{"formula": "HfO(OH)⁻ + OH channel of dissociative attachment to HfO(OH)₂ in the gas phase", "xc": "ωB97M-V//ωB97X-D3(BJ)", "remark": "not checked against measurements", "thermochemical threshold at 0 K [eV]": 3.63}
{"formula": "rutile titanium dioxide", "case": "titanium-site iron (FeTi), charge +2, spin 2, about Cs symmetry", "xc": "PBEsol on HSE06 geometries", "total iron spin population [electrons]": 2.17, "total oxygen spin population [electrons]": 1.88, "total titanium spin population [electrons]": -0.06}
{"formula": "ion-pair production in the gas phase (e + Sn(O)H → SnH⁺ + O⁻ + e)", "xc": "PBE0-D3(BJ)//ωB97X-D3(BJ)", "remark": "not checked against measurements", "thermochemical threshold at 0 K [eV]": 9.55}
{"formula": "Mo(110) surface with a 1/2 ML (2×1) oxygen overlayer in threefold sites", "case": "surface Mo atom (bonded to 10 Mo, and to Cl and Ti of the adsorbate; 1.1 Å below the adsorbate-free surface's top heavy atom) beside reacted TiCl4 (split into Cl2Ti (on Mo and O) and 2 × Cl (on Mo)), coverage 0.89 per nm²", "xc": "r²SCAN ΔSCF on r²SCAN+rVV10 geometries", "remark": "its lab check passed, but had no case like this; other products may be lower", "molybdenum 3d5/2 electron binding energy below the Fermi level after calibration against a single experimental peak [eV]": 227.82, "Mo 3d5/2 CLS relative to the substrate component [eV]": -0.08, "Mo 3d5/2 core-level shift excluding final-state screening, relative to the same line of the substrate [eV]": 0.03, "Mo 3d5/2 XPS shift due to final-state effects, measured from the substrate's own peak [eV]": -0.11}
{"formula": "one additional Co atom in an amorphous borosilicate network with four B atoms per 15 Si atoms", "case": "charge 0, mean over cells' lowest sites", "xc": "r²SCAN+rVV10 on r²SCAN geometries", "remark": "not checked against measurements; the glass is a bond-switching model", "solution energy with bulk cobalt as the reference state [eV]": 3.50, "solution energy relative to a free cobalt atom [eV]": -1.39}
{"formula": "an adlayer of CO on Ni/Si-terminated NiSi(010) (axes b < a < c)", "case": "1.16 nm² cell", "xc": "rev-vdW-DF2", "work function at a coverage of 0.9 per nm² [eV]": 5.08, "mean net charge per adsorbate from Bader analysis, coverage 0.9 per nm² [e]": -0.19, "work function at a coverage of 3.5 per nm² [eV]": 5.28, "mean net charge per adsorbate from Bader analysis, coverage 3.5 per nm² [e]": -0.55, "work function at a coverage of 5.2 per nm² [eV]": 5.33, "mean net charge per adsorbate from Bader analysis, coverage 5.2 per nm² [e]": -0.43}
{"formula": "coherently strained Ni on Rh(100)", "xc": "r²SCAN+rVV10", "remark": "this method missed its lab check on wetting", "differential formation energy per atom of monolayer 1, unstrained bulk metal reference (wetting if negative) [eV]": -0.01, "layer 2 addition energy per atom, relative to the equilibrium bulk metal [eV]": 0.12, "layer 3 addition energy per atom, relative to the equilibrium bulk metal [eV]": 0.09, "energy per unit area to cover the bare substrate with one monolayer taken from the bulk metal [J/m²]": -0.03, "binding energy per atom of the first monolayer relative to free atoms (positive = bound) [eV]": 4.86, "energy per atom to bury the first monolayer beneath the top substrate layer [eV]": 0.08}
{"formula": "monoclinic gallium(III) oxide", "case": "vacancy–hydrogen complex (V_Ga–Hᵢ), charge -1, spin 1/2, on the Ga site with 4 O at a mean 1.84 Å, about Cs symmetry, nucleus: Ga with 4 O at 1.83 to 1.87 Å, 3.24 Å from the atom with the most spin, mean of 2 alike", "xc": "PBEsol on HSE06 geometries", "e²qQ/h for ⁶⁹Ga [MHz]": 14.9, "spin density integrated over the atom's Voronoi cell [electrons]": -0.001}
{"formula": "gaseous SiCl2(NH3)", "case": "name: amminedichlorosilicon", "xc": "ωB97M-V//ωB97X-D3(BJ)", "Si 3p character of the added electron's orbital in the dissociated anion [%]": 84, "Cl 3p character of the added electron's orbital in the dissociated anion [%]": 12, "spatial extent (rms radius) of the excess-electron orbital in the fragmented anion [Å]": 1.9}
{"formula": "the gas-phase dissociative ionization e⁻ + InMe3(SMe2) → InMe2(SMe2) + CH3⁺ + 2 e⁻", "xc": "B2GP-PLYP-D3(BJ)//ωB97X-D3(BJ)", "remark": "not checked against measurements", "thermochemical threshold at 0 K [eV]": 12.54}
{"formula": "a free-standing (110) film of 4 cation layers cut from rutile (P42/mnm) SnO2", "case": "in-plane lattice relaxed, with areas as cut, bare", "xc": "one-shot HSE06 on r²SCAN+rVV10 orbitals and geometries", "remark": "not checked against measurements; a one-shot gap may be too wide; the k-mesh can miss a band edge", "electron affinity from the bulk CBM, averaged over both surfaces [eV]": 6.40}
{"formula": "unsupported (001) nanosheet comprising 2 cationic layers of m-Hf₀.₅Zr₀.₅O₂ (P21/c)", "case": "Hf and Zr in alternate planes, with 2 H2O taken up on each face per 27 Å² cell", "xc": "r²SCAN+rVV10", "remark": "not checked against measurements; sensitive to the arrangement of H; the k-mesh can miss a band edge", "electron affinity (EA) from the bulk conduction band minimum, higher-vacuum-level face [eV]": 2.12, "E_vac − E_CBM(bulk) at the face with the lower vacuum level [eV]": 1.88}
{"formula": "3-atom Co cluster on H-passivated Si(111) with one H per surface Si atom", "case": "lowest form found, including any reaction with the surface", "xc": "GGA-PBEsol", "remark": "the same calculation in r2SCAN+rVV10 missed its lab check; it reacts with the surface, and a lower structure may well be missing", "energy per atom above the bulk-metal reference [eV]": 0.82, "average binding energy per atom of the supported cluster, free-atom reference (positive = bound) [eV]": 5.00}
{"formula": "Si substituting for Co at the coincidence interface of Si-terminated CoSi2(111) with Ta-terminated WC-type TaN(0001)", "case": "one antisite atom per 0.86 nm², matched at 7:12 surface cells, rotated by 10.9°, TaN strained by -2.2% and -2.2%", "xc": "r²SCAN", "remark": "this method missed its lab check; an idealized interface, with no sites tried inside the TaN; the conductor would break within itself first", "Rice–Wang change in the work of separation per antisite atom on the TaN fracture surface (negative if embrittling) [eV]": -0.26, "ΔW_sep, antisite on the TaN fracture surface, per unit area [J/m²]": -0.05}
{"formula": "4H-SiC(0001), with one H on each top Si atom, after adsorbing 1.0 O per nm²", "case": "reaction 1/2 O2(g) → O(surface), 0.98 nm² cell", "xc": "r²SCAN+rVV10", "remark": "this method missed its lab check on metals; on the hexagonally stacked one of this polytype's two terraces", "average reaction energy from zero to this coverage [eV]": -3.46}
{"formula": "the gas-phase reaction [BH2(OiPr)]2 → 2 BH2(OiPr)", "xc": "ωB97M-V//PBE0-D3(BJ)", "remark": "not checked against measurements", "dissociation enthalpy at 298 K [kJ mol⁻¹]": 51.4, "G(products) − G(reactants) at 298 K and 1 bar [kJ mol⁻¹]": -12, "G(products) − G(reactants) at 500 K and 1 bar [kJ mol⁻¹]": -56, "G(products) − G(reactants) at 700 K and 1 bar [kJ mol⁻¹]": -99}
{"formula": "reaction TiF* + H* → Ti* + HF* on Si-terminated C49-TiSi2(021) (axes a < c < b)", "xc": "harmonic transition-state theory on rev-vdW-DF2", "remark": "this method missed its lab check on barriers; only an estimate, as no saddle converged", "lg(kf/s⁻¹) at 200 °C, site-normalised, unit coverages": -17.2, "lg(kf/s⁻¹) at 300 °C, site-normalised, unit coverages": -12.0, "lg(kf/s⁻¹) at 400 °C, site-normalised, unit coverages": -8.3, "log10(k_rev/s⁻¹) at 300 °C, per site at unit coverages": 8.5}
{"formula": "CaPdIn4", "sg": "Cmcm", "case": "r2SCAN structure, axes a < c < b", "xc": "LAK + Boltzmann transport with a constant mean free path", "remark": "not checked against measurements", "[ρ(B) − ρ(0)]/ρ(0) (orbital, B ⊥ J, mean of three axes, Bλ = 100 T nm) [%]": 3.2, "[ρ(B) − ρ(0)]/ρ(0) (orbital, B ⊥ J, mean of three axes, Bλ = 1000 T nm) [%]": 69, "three-axis-averaged longitudinal orbital magnetoresistance at Bλ = 100 T·nm [%]": 1.3, "three-axis-averaged longitudinal orbital magnetoresistance at Bλ = 1000 T·nm [%]": 18}
{"formula": "(101) surface of α-cristobalite SiO₂ with a single-silanol density of 4.9 nm⁻²", "case": "C atom (in C4H8O; bonded to 3 H and C) of reacted butanal (turned into C4H9O2 (with OH from the slab, on Si)), coverage 0.61 per nm²", "xc": "r²SCAN on r²SCAN+rVV10 geometries", "remark": "other products may be lower", "Q_Bader of C (ground state) [e]": 0.02, "q_Bader(C) with the core hole (hole charge included) [e]": -1.09, "change in adsorbate Bader electron population from the ground state to the core-hole state (overestimates electron transfer)": 0.06}
{"formula": "amorphous Si3N4 with 4.3 NH2 and 4.3 NH per nm²", "case": "MoO2Br2 adsorbed on a full inhibitor layer of acetic acid (bound by AcOH + NH2* → C2H3O2* + NH3; 4.3 per nm²), less one molecule per cell,, 1.16 nm² cell", "xc": "r²SCAN+rVV10", "remark": "not checked against measurements; one patch of a glass that a learned potential made; the slab has a lower form", "molecular adsorption energy (negative if bound) [eV]": -1.34}
{"formula": "zinc-blende boron phosphide", "sg": "F4̄3m", "case": "phosphorus-site sulfur (SP), charge +1", "xc": "GGA-PBEsol", "separation between the sulfur atom and each of its 4 nearest boron atoms [Å]": 1.97, "longitudinal force constant ΦL(S–B) for the 4 B atoms nearest to S [eV/Å²]": 5.2}
{"formula": "gas-phase reaction [AgI]2 → 2 AgI", "xc": "CCSD(T)//PBE0-D3(BJ)", "remark": "not checked against measurements", "dissociation enthalpy at 298 K [kJ mol⁻¹]": 193.2}
{"formula": "Al-doped tetragonal (P42/nmc) ZrO₂ with Al on 6.25% of cation sites and compensating vacancies on 1.56% of O sites", "case": "clamped to the polar phase's (001) plane at +1% biaxial strain, in its own lowest orientation, one quasi-random Zr30Al2O63 cell", "xc": "r²SCAN", "remark": "the same calculation in r2SCAN+rVV10 missed its lab check; the tetragonal cell is distorted, and is tetragonal only on average; functionals disagree widely", "mean strain-clamped static permittivity, electronic plus ionic": 18.1, "static ε^S33 in the film frame, with the fourfold axis in the film plane": 20.0, "smallest eigenvalue of the static εr tensor at zero strain change": 14.7, "intermediate principal static κ at fixed strain": 19.0, "maximum principal value of the clamped static dielectric tensor (constant strain)": 20.5}
{"formula": "cleavage of the Si-N bond in Si(OH)₃-NH₂ (Si3N4 cluster model) by aqueous HF in the presence of H₃PO₄", "case": "3 further explicit waters, etchant at 1 mol/L, its parts already together, associative path", "xc": "r²SCAN-D4/SMD//B3LYP-D4", "remark": "this method missed its lab check; ωB97M-V's Si-N barriers are far below those from measured etch rates", "Gibbs free energy barrier at 25 °C (largest rise from the reactants or any preceding minimum) [kJ mol⁻¹]": 26.5, "log10 of the pseudo-first-order Eyring rate constant per bond in s⁻¹ at 25 °C and 1 mol/L preassociated etchant": 8.2}
{"formula": "transition state for the gas-phase addition reaction MoO₂Br₂ + BCl₃ → MoO(BCl₂O)Br₂Cl", "case": "singlet path", "xc": "ωB97X-D3(BJ)", "bond-breaking B···Cl distance [Å]": 1.85, "Mayer bond order of the breaking B–Cl bond": 1.05, "forming Mo–Cl bond length [Å]": 3.24, "Mayer bond index for the forming Mo-Cl bond": 0.20, "forming B–O bond length [Å]": 1.61, "Mayer bond index for the forming B-O bond": 0.62}
{"formula": "vacancy on the Ir sublattice at the Si-terminated (011) surface of MnP-type IrSi", "case": "ideal cut, lowest-energy termination", "xc": "r²SCAN + transition-state theory with r²SCAN vibrations", "remark": "this method missed its lab check on pure metals' adatoms; the perfect crystal would probably distort at 0 K; a lower path may exist; the crystal distorts easily, so it may depend on the cell; may not be converged with the cell's size", "log10 of the mass-transfer surface diffusivity δs·Ds in cm^3/s across [100] at 100 °C, stoichiometric composition": -67.1, "log10 of the mass-transfer surface diffusivity δs·Ds in cm^3/s across [100] at 300 °C, stoichiometric composition": -46.5, "log10 of the mass-transfer surface diffusivity δs·Ds in cm^3/s across [100] at 400 °C, stoichiometric composition": -40.8}
{"formula": "bare Ru(0001) slab", "case": "reacted Sn(NMe2)4 (split into C6H18N3Sn (on Ru) and C2H6N (on Ru)), coverage 0.99 per nm²", "xc": "r²SCAN on r²SCAN+rVV10 geometries", "remark": "other products may be lower", "work function Φ of the adsorbate/substrate system [eV]": 3.36}
{"formula": "amorphous 1:1:4 indium-gallium-zinc oxide", "case": "O atom (bonded to 1 In, 1 Ga and 1 Zn; 3.27 Å from the defect) at interstitial H (charge +1; as a hydroxyl; nearest metals Zn at 2.3 Å, Zn at 2.4 Å, Zn at 2.4 Å, In at 2.5 Å and Zn at 2.6 Å)", "xc": "r²SCAN", "remark": "not checked against measurements; a learned potential made the glass; includes a lasting rearrangement of the glass; without the cell's charged background, about 0.2 eV higher per unit of positive charge; with the core hole its sign may differ", "O 1s binding energy shift in the initial-state approximation, relative to the O mean in the pristine film [eV]": 0.40, "initial-state O 1s core-level binding energy shift relative to the same atom in the defect-free structure [eV]": 0.15}
{"formula": "aqueous conversion of [In(C2H7NO)(OH)(H2O)3]²⁺ (distorted octahedral, singlet, ligand bound by 1 alcohol OH and 1 amine N, protonated at coordinated alcohol O) to [In(C2H7NO)(OH)(H2O)4]²⁺ (octahedral, singlet, ligand bound by 1 amine N, protonated at alcohol O)", "case": "balanced by liquid water; ligand, in any protonation state: ethanolamine", "xc": "r²SCAN-D4/SMD//B3LYP-D4 with no outer waters", "remark": "not checked against measurements", "standard-state Gibbs free energy change (25 °C) [kJ mol⁻¹]": 9.6}
{"formula": "reaction Cl₂ + GeH₂(GeH₃)₂ → GeH₂Cl(GeH₃) + GeH₃Cl in aqueous solution", "case": "undissociated molecules at 1 mol/L in pure water, no explicit solvent", "xc": "ωB97M-V/SMD//B3LYP-D4", "remark": "checked against only a few measurements", "reaction Gibbs energy ΔrG at 25 °C [kJ mol⁻¹]": -303.7, "electronic energy difference ΔEel (products minus reactants) [kJ mol⁻¹]": -302.8}
{"formula": "1H-MoS₂ monolayer, free-standing, with two side-by-side S vacancies in the upper S plane and one Nb atom", "xc": "rev-vdW-DF2 on r²SCAN+rVV10 geometries", "remark": "not checked against measurements; from below, a trap on the path costs more to leave", "ΔE‡ for downward passage through the sheet, relative to the landing site on the upper face [eV]": 3.57, "penetration barrier from below, relative to the landing site [eV]": 0.17}
{"formula": "Ti_Ta defect 3.3 Å beneath the Si-terminated (101̄2) surface of TaSi₂", "xc": "rev-vdW-DF2", "remark": "this method missed its lab check on pure metals", "substitution energy E_sub (Ti on the Ta site, elemental solid reference states) [eV]": -0.32, "segregation energy ΔE_seg referenced to a like site 4.2 Å beneath the surface (negative values favour this site) [eV]": -0.08}